compound  system  functional  remark  substrate work function before coating [eV]
Mo(110) (clean surface)  ordered monolayer of the phosphonic acid C12H27O3P (R-PO(OH)2 → RPO3H* + ½ H2, R = dodecyl), packing density 4.77 molecules/nm², 1 per supercell  optB88-vdW on rev-vdW-DF2 geometries  not checked against measurements; noisy by about 0.05 eV  4.85
bare Cu(111)  ordered monolayer of the alcohol C12H26O (R-OH → RO* + ½ H2, R = dodecyl), 5.21 molecules per nm², 2 per cell  optB88-vdW on rev-vdW-DF2 geometries  not checked against measurements; noisy by about 0.05 eV  5.09
Ru(0001) (clean surface)  ordered monolayer of the phosphonic acid C11H25O3P (R-PO(OH)2 → RPO3H* + ½ H2, R = undecyl), packing density 3.17 molecules/nm², 1 per supercell  optB88-vdW on rev-vdW-DF2 geometries  not checked against measurements; noisy by about 0.05 eV  5.32
Co(0001) (clean surface)  ordered monolayer of the sulfonic acid C18H38O3S (R-SO3H → RSO3* + ½ H2, R = octadecyl), packing density 4.76 molecules/nm², 1 per supercell  optB88-vdW on rev-vdW-DF2 geometries  not checked against measurements; noisy by about 0.05 eV  5.24
adsorbate-free TiN(100)  ordered monolayer of the phosphonic acid C18H39O3P (R-PO(OH)2 → RPO3* + H2, R = octadecyl), packing density 3.74 molecules/nm², 1 per supercell  optB88-vdW on rev-vdW-DF2 geometries  not checked against measurements; noisy by about 0.05 eV  3.20
bare W(110)  ordered monolayer of the thiol C6H6S (R-SH → RS* + ½ H2, R = phenyl), 4.04 molecules per nm², 2 per cell  optB88-vdW on rev-vdW-DF2 geometries  not checked against measurements; noisy by about 0.05 eV  5.07
Ir(111) (clean surface)  ordered monolayer of the thiol C12H26S (R-SH → RS* + ½ H2, R = dodecyl), packing density 5.24 molecules/nm², 1 per supercell  rev-vdW-DF2  not checked against measurements  5.79
Ag(111) (clean surface)  ordered monolayer of the carboxylic acid C5H10O2 (R-COOH → RCOO* + ½ H2, R = butyl), packing density 3.97 molecules/nm², 2 per supercell  optB88-vdW on rev-vdW-DF2 geometries  not checked against measurements; noisy by about 0.05 eV  4.81
Au(111) (clean surface)  ordered monolayer of the thiol C11H24S (R-SH → RS* + ½ H2, R = undecyl), packing density 3.92 molecules/nm², 2 per supercell  rev-vdW-DF2  not checked against measurements; without the herringbone reconstruction  5.49
Ta(110) (clean surface)  ordered monolayer of the phosphonic acid C4H11O3P (R-PO(OH)2 → RPO3H* + ½ H2, R = butyl), packing density 5.21 molecules/nm², 2 per supercell  rev-vdW-DF2  not checked against measurements  5.00